Crystal; Symmetry; System; Method; Minimum optical phonon frequency ω_min at the Γ point (imaginary modes negative) [1/cm]
Sn3InO; Pm-3m; -1% biaxial strain in the (001) plane; DFT (LDA); -176.0